DFT results

conversion of surface-bound cyclo[C(CH2CH2)CHCHCHCH] to cyclo[C(CH2CH)CHCHCHCH] by O adatoms, with OH* as co-product, on Ir(100) by rev-vdW-DF2 => breaking C-H bond distance at the TS 1.41 Å, H-O bond length in the transition state (forming bond) 1.24 Å, magnitude of the imaginary frequency at the transition state in the rigid-slab approximation 1493 cm⁻¹, net Bader charge of the adsorbate at the transition state -0.92 e, zero-point energy contribution to the forward activation barrier -0.19 eV
reaction Co(acac)2* → Co(CH3C(O)CHC(CH2)O)(acac)* + H* on Co/Si-terminated CoSi(100) precovered with 14.1 Si per nm², 1.56 nm² cell, acac: acetylacetonate by rev-vdW-DF2 (remark: the surface itself rearranges) => breaking C-H bond distance at the TS 1.74 Å, magnitude of the imaginary frequency at the transition state in the rigid-slab approximation 543 cm⁻¹, net Bader charge of the adsorbate at the transition state -2.43 e, zero-point energy contribution to the forward activation barrier -0.16 eV
reaction Rh(MeCp)(chd)* → Rh(cyclo[CH2CHCHCHCHCH])(MeCp)* + H* on Rh(211) precovered with 7.9 NH per nm², 1.78 nm² cell, chd: 1,3-cyclohexadiene by rev-vdW-DF2 (remark: the barrier may be too low, as DFT didn't follow the whole path) => breaking C-H bond distance at the TS 1.67 Å, magnitude of the imaginary frequency at the transition state in the rigid-slab approximation 828 cm⁻¹, net Bader charge of the adsorbate at the transition state -0.42 e, zero-point energy contribution to the forward activation barrier -0.27 eV
reaction Ru(CH2CHCHCH2)(PhEt)* + O* → Ru(CH2CHCHCH)(PhEt)* + OH* on Ru(10-15) precovered with 5.9 O per nm², 1.69 nm² cell, PhEt: ethylbenzene by rev-vdW-DF2 (remark: the layer rearranges into a higher form than its reference, and a lower one may exist; the search may have missed a lower arrangement of the layer) => breaking C-H bond distance at the TS 1.29 Å, H-O bond length in the transition state (forming bond) 1.40 Å, magnitude of the imaginary frequency at the transition state in the rigid-slab approximation 1101 cm⁻¹, net Bader charge of the adsorbate at the transition state -0.86 e, zero-point energy contribution to the forward activation barrier -0.10 eV
dissociation of adsorbed C2H2 into adsorbed CHC and adsorbed H on the Si-terminated (021) surface of ZrSi2 (c < a < b setting) by rev-vdW-DF2 => breaking C-H bond distance at the TS 1.53 Å, magnitude of the imaginary frequency at the transition state in the rigid-slab approximation 1098 cm⁻¹, net Bader charge of the adsorbate at the transition state -2.08 e, zero-point energy contribution to the forward activation barrier -0.18 eV
H transfer from adsorbed CH3C(CH3)NCH to the Ni/Si-terminated NiSi(010) surface (unit cell with b < a < c) to give CH3C(CH2)NCH* and H* by rev-vdW-DF2 => breaking C-H bond distance at the TS 1.59 Å, magnitude of the imaginary frequency at the transition state in the rigid-slab approximation 883 cm⁻¹, net Bader charge of the adsorbate at the transition state -1.58 e, zero-point energy contribution to the forward activation barrier -0.14 eV
elementary step Mo(CH2CHCHCH2)3* → Mo(CH2CHCHCH2)2(CH2CHCCH2)* + H* on O-covered Mo(110) with 11.4 preadsorbed O atoms per nm², 1.75 nm² cell by rev-vdW-DF2 (remark: the layer has a lower arrangement that the search missed; the barrier may be far too high, as the path may not begin at the reactant's lowest pose; the layer rearranges into a higher form than its reference, and a lower one may exist) => breaking C-H bond distance at the TS 1.71 Å, magnitude of the imaginary frequency at the transition state in the rigid-slab approximation 809 cm⁻¹, net Bader charge of the adsorbate at the transition state -0.41 e, zero-point energy contribution to the forward activation barrier -0.19 eV
the reaction C2H5* → C2H4* + H* on Hf/N-terminated HfN(100) by rev-vdW-DF2 => breaking C-H bond distance at the TS 1.87 Å, magnitude of the imaginary frequency at the transition state in the rigid-slab approximation 493 cm⁻¹, net Bader charge of the adsorbate at the transition state -0.62 e, zero-point energy contribution to the forward activation barrier -0.14 eV
C2H6* → C2H5* + H* step on the (101) face of Al/Cu-terminated θ-CuAl2 by rev-vdW-DF2 => breaking C-H bond distance at the TS 1.64 Å, magnitude of the imaginary frequency at the transition state in the rigid-slab approximation 963 cm⁻¹, net Bader charge of the adsorbate at the transition state -0.54 e, zero-point energy contribution to the forward activation barrier -0.18 eV
CH2* dissociation to CH* and H* on the Al/Ir-terminated IrAl(110) surface at a preadsorbed Al(CH3) coverage of 5.9 nm⁻², 1.02 nm² cell by rev-vdW-DF2 (remark: the layer rearranges into a higher form than its reference, and a lower one may exist) => breaking C-H bond distance at the TS 1.53 Å, magnitude of the imaginary frequency at the transition state in the rigid-slab approximation 751 cm⁻¹, net Bader charge of the adsorbate at the transition state -0.94 e, zero-point energy contribution to the forward activation barrier -0.12 eV
CH2C(O)CHCHCHCH* + O* → CH2C(O)CHCHCHC* + OH* step on the (111) surface of Pt by rev-vdW-DF2 => breaking C-H bond distance at the TS 1.36 Å, H-O bond length in the transition state (forming bond) 1.28 Å, magnitude of the imaginary frequency at the transition state in the rigid-slab approximation 1517 cm⁻¹, net Bader charge of the adsorbate at the transition state -0.82 e, zero-point energy contribution to the forward activation barrier -0.14 eV
bond-breaking step that turns adsorbed HCO into adsorbed CO plus hydrogen adatom on Al/Ru-terminated RuAl(110) by rev-vdW-DF2 => breaking C-H bond distance at the TS 1.30 Å, magnitude of the imaginary frequency at the transition state in the rigid-slab approximation 233 cm⁻¹, net Bader charge of the adsorbate at the transition state -0.82 e, zero-point energy contribution to the forward activation barrier -0.12 eV
the reaction Mo(N(CH3)2)4* → Mo(CH3NCH2)(N(CH3)2)3* + H* on Si-terminated tetragonal MoSi2(112) precovered with 19.4 Mo per nm², 1.65 nm² cell by rev-vdW-DF2 => breaking C-H bond distance at the TS 1.44 Å, magnitude of the imaginary frequency at the transition state in the rigid-slab approximation 817 cm⁻¹, net Bader charge of the adsorbate at the transition state -1.01 e, zero-point energy contribution to the forward activation barrier -0.13 eV
reaction Rh(CH2CHCH2)(CO)2* → Rh(CH2CHCH)(CO)2* + H* on Si-terminated MnP-type RhSi(011) (axes b < a < c) precovered with 20.2 Rh per nm², 1.58 nm² cell by rev-vdW-DF2 (remark: the barrier may be too high, as the path starts above the reactants' lowest state) => breaking C-H bond distance at the TS 1.62 Å, magnitude of the imaginary frequency at the transition state in the rigid-slab approximation 726 cm⁻¹, net Bader charge of the adsorbate at the transition state -0.65 e, zero-point energy contribution to the forward activation barrier -0.21 eV
Zr(C2H5)F3* → Zr(C2H4)F3* + H* over the clean Al-terminated D023-ZrAl3(110) surface by rev-vdW-DF2 (remark: the barrier may be too low, as DFT didn't follow the whole path) => breaking C-H bond distance at the TS 1.60 Å, magnitude of the imaginary frequency at the transition state in the rigid-slab approximation 571 cm⁻¹, zero-point energy contribution to the forward activation barrier -0.12 eV
reaction Ni(CH2CHCH2)2* → Ni(CH2CHCH2)(CH2CCH2)* + H* on Ni-terminated δ-Ni2Si(100) (axes b < a < c) precovered with 7.6 H per nm², 1.05 nm² cell by rev-vdW-DF2 (remark: the layer rearranges into a higher form than its reference, and a lower one may exist; the barrier may be too low, as DFT didn't follow the whole path) => breaking C-H bond distance at the TS 1.86 Å, magnitude of the imaginary frequency at the transition state in the rigid-slab approximation 416 cm⁻¹, net Bader charge of the adsorbate at the transition state -0.28 e, zero-point energy contribution to the forward activation barrier -0.15 eV